Calculated properties

We ran a mean-field microkinetic model on optB88-vdW//rev-vdW-DF2 (worse than guessing on published processes) on two-step thermal ALD of IrSi on the Si termination of IrSi(011) (axis convention b < a < c) with the IrF6 half-cycle followed by the SiH3Cl half-cycle (doses: 10 Pa for 2 s then 100 Pa for 10 s, with 5 s purges) (remark: this model missed its lab check; some by-products' volatility is assumed; saturation is unsure, as dense layers rebuild the surface; a dose's limit may be the assumed depth at some temperatures) and found that its lower limit of the ALD temperature window (scanned from 50 to 400 °C) is 200 °C and its highest temperature of the ALD window, scanned from 50 to 400 °C is 225 °C.
We ran a mean-field microkinetic model on rev-vdW-DF2 (worse than guessing on published processes) on ABC-type thermal ALD of Rh on Rh(111) (A = RhH(CO)4, B = NH3, C = H2) (doses: 10 Pa for 2 s then 100 Pa for 10 s then 100 Pa for 10 s, with 5 s purges) (remark: this model missed its lab check; the model has no sink for the precursor's carbon, so any that stays limits growth; the precursor may go on decomposing, so the real window may end far lower) and found that its lower limit of the ALD temperature window (scanned from 50 to 400 °C) is 50 °C.
When thermal Ru ALD on Ru(10-15) using Ru(C6H6)(chd) followed by HCOOH (doses: 10 Pa for 2 s then 100 Pa for 10 s, with 5 s purges, chd: 1,3-cyclohexadiene) is calculated with a mean-field microkinetic model on rev-vdW-DF2 (worse than guessing on published processes) (remark: this model missed its lab check; every site acts as a step edge in the model; the precursor already loosens a ligand as it lands; the model has no sink for the precursor's carbon, so any that stays limits growth; the precursor may go on decomposing, so the real window may end far lower; the film may be impure; near this end, the cycles swing, perhaps falsely, and their mean is taken), the lower limit of the ALD temperature window (scanned from 50 to 400 °C) is 275 °C.
We ran a mean-field microkinetic model on r²SCAN+rVV10//rev-vdW-DF2 (worse than guessing on published processes) on thermal ALD of NiSi on Ni/Si-terminated NiSi(111) from NiCl2, then Si2H6 (doses: 10 Pa for 2 s then 100 Pa for 10 s, with 5 s purges) (remark: this model missed its lab check; growth from the precursor alone may be false; some by-products' volatility is assumed; a dose's limit may be the assumed depth at some temperatures) and found that its lower limit of the ALD temperature window (scanned from 50 to 400 °C) is 200 °C and its highest temperature of the ALD window, scanned from 50 to 400 °C is 200 °C.
We ran a mean-field microkinetic model on rev-vdW-DF2 (worse than guessing on published processes) on thermal ALD of NiSi2 on Si-terminated NiSi2(111) using Ni(CO)4 and then SiH3Cl (doses: 10 Pa for 2 s then 100 Pa for 10 s, with 5 s purges) (remark: this model missed its lab check; growth from the precursor alone may be false; the model has no sink for the precursor's carbon, so any that stays limits growth; some by-products' volatility is assumed; saturation is unsure, as dense layers rebuild the surface; rests on which adsorbates are assumed to crowd each other; near this end, growth that counts as self-limited may still rise with the dose) and found that its lower limit of the ALD temperature window (scanned from 50 to 400 °C) is 250 °C.
When thermal ALD of Ir on Ir(111) from Ir(Me-amd)(CO)2, then NH3, then H2 (doses: 10 Pa for 2 s then 100 Pa for 10 s then 100 Pa for 10 s, with 5 s purges, Me-amd: N,N'-dimethylacetamidinate) is calculated with a mean-field microkinetic model on rev-vdW-DF2 (worse than guessing on published processes) (remark: this model missed its lab check; the model has no sink for the precursor's carbon, so any that stays limits growth; rests on which adsorbates are assumed to crowd each other; the precursor may go on decomposing, so the real window may end far lower; the film may be impure; by-products leave only because the model's crowding weakens their binding; near this end, growth that counts as self-limited may still rise with the dose), the lower limit of the ALD temperature window (scanned from 50 to 400 °C) is 250 °C.
We ran a mean-field microkinetic model on RPBE//rev-vdW-DF2 (worse than guessing on published processes) on thermal ALD of Al3Ta on Al-terminated Al3Ta(110) from TaF5, then AlH(CH3)2 (doses: 10 Pa for 2 s then 100 Pa for 10 s, with 5 s purges) (remark: this model missed its lab check; a dose's limit may be the assumed depth at some temperatures) and found that its lower limit of the ALD temperature window (scanned from 50 to 400 °C) is 250 °C and its highest temperature of the ALD window, scanned from 50 to 400 °C is 250 °C.
When ABC-type thermal ALD of Mo on Mo(321) (A = Mo(C6H6)2, B = O3, C = H2) (doses: 10 Pa for 2 s then 100 Pa for 10 s then 100 Pa for 10 s, with 5 s purges) is calculated with a mean-field microkinetic model on optB88-vdW//rev-vdW-DF2 (worse than guessing on published processes) (remark: this model missed its lab check; every site acts as a step edge in the model; the precursor already loosens a ligand as it lands; the model has no sink for the precursor's carbon, so any that stays limits growth; saturation is unsure, as dense layers rebuild the surface; near this end, the lack of growth may be false, as a ligand can't leave in the model), the lower limit of the ALD temperature window (scanned from 50 to 400 °C) is 350 °C.
We ran a mean-field microkinetic model on rev-vdW-DF2 (worse than guessing on published processes) on thermal ALD of CoSi2 on Si-terminated CoSi2(111) using CoCl2, SiH4 and H2 in sequence (doses: 10 Pa for 2 s then 100 Pa for 10 s then 100 Pa for 10 s, with 5 s purges) (remark: this model missed its lab check; growth from the precursor alone may be false; some by-products' volatility is assumed; saturation is unsure, as dense layers rebuild the surface; the precursor would condense; the film may be impure; a dose's limit may be the assumed depth at some temperatures; near this end, growth may be false, as a reactant would probably just condense) and found that its lower limit of the ALD temperature window (scanned from 50 to 400 °C) is 125 °C.
When thermal ALD of TiSi2 on Si-terminated C49-TiSi2(021) (axes a < c < b) from TiCl4, then SiH4, then H2 (doses: 10 Pa for 2 s then 100 Pa for 10 s then 100 Pa for 10 s, with 5 s purges) is calculated with a mean-field microkinetic model on rev-vdW-DF2 (worse than guessing on published processes) (remark: this model missed its lab check; some by-products' volatility is assumed), the lower limit of the ALD temperature window (scanned from 50 to 400 °C) is 250 °C and the highest temperature of the ALD window, scanned from 50 to 400 °C is 400 °C.
When thermal ALD of RhSi on Si-terminated MnP-type RhSi(011) (b < a < c) using [RhCl(CO)2]2 followed by SiH4 (doses: 10 Pa for 2 s then 100 Pa for 10 s, with 5 s purges) is calculated with a mean-field microkinetic model on optB88-vdW//rev-vdW-DF2 (worse than guessing on published processes) (remark: this model missed its lab check; growth from the precursor alone may be false; the model has no sink for the precursor's carbon, so any that stays limits growth; some by-products' volatility is assumed; saturation is unsure, as dense layers rebuild the surface; a dose's limit may be the assumed depth at some temperatures), the lower limit of the ALD temperature window (scanned from 50 to 400 °C) is 200 °C.
When thermal ALD of RuSi on Ru/Si-terminated CsCl-type RuSi(110) from Ru(C6H6)(chd), then SiHCl3, then H2 (doses: 10 Pa for 2 s then 100 Pa for 10 s then 100 Pa for 10 s, with 5 s purges, chd: 1,3-cyclohexadiene) is calculated with a mean-field microkinetic model on rev-vdW-DF2 (worse than guessing on published processes) (remark: this model missed its lab check; growth from the precursor alone may be false; the model has no sink for the precursor's carbon, so any that stays limits growth; some by-products' volatility is assumed; the precursor may go on decomposing, so the real window may end far lower; the film may be impure), the lower limit of the ALD temperature window (scanned from 50 to 400 °C) is 400 °C.
We ran a mean-field microkinetic model on optB88-vdW//rev-vdW-DF2 (worse than guessing on published processes) on ABC-type thermal ALD of Co on Co(0001) (A = CoCl2, B = O2, C = H2) (doses: 10 Pa for 2 s then 100 Pa for 10 s then 100 Pa for 10 s, with 5 s purges) (remark: this model missed its lab check; growth may be false or begin too cold, as the functionals may put it too far downhill) and found that its lower limit of the ALD temperature window (scanned from 50 to 400 °C) is 150 °C and its highest temperature of the ALD window, scanned from 50 to 400 °C is 400 °C.
We ran a mean-field microkinetic model on optB88-vdW//rev-vdW-DF2 (worse than guessing on published processes) on thermal ALD of RhAl on Al/Rh-terminated RhAl(110) from RhCl3, then Al(C2H5)3 (doses: 10 Pa for 2 s then 100 Pa for 10 s, with 5 s purges) (remark: this model missed its lab check; growth from the precursor alone may be false; saturation is unsure, as dense layers rebuild the surface; near this end, the outcome rests on a by-product's vapour pressure, which is very unsure; near this end, the cycles swing, perhaps falsely, and their mean is taken) and found that its lower limit of the ALD temperature window (scanned from 50 to 400 °C) is 50 °C and its highest temperature of the ALD window, scanned from 50 to 400 °C is 75 °C.